Computed values

O vacancy holding one H in amorphous In-Zn oxide (In:Zn = 5:1), mean over 3 sites with 4 In around the site, Fermi level at the conduction band minimum, against ½O2 and ½H2; DFT-HSE06 (remark: a learned potential made the glass; not checked against measurements; some of its traps are shallow in r2SCAN, and may ionise in a larger cell); defect formation energy, q = -1: 4.27 eV
gaseous tetrakis(diethylamido)hafnium (Hf(NEt2)4), N atom (bonded to 2 C and Hf; one of 4 alike), isolated, in vacuum; PBEsol ΔSCF on r²SCAN+rVV10 geometries (remark: its lab check passed, but lacked some of these elements); vacuum-referenced N 1s core-level binding energy calibrated against one experimental peak: 402.70 eV; shift in N 1s core ionisation energy relative to nitrogen attached to 3 H in NH3 gas: -2.82 eV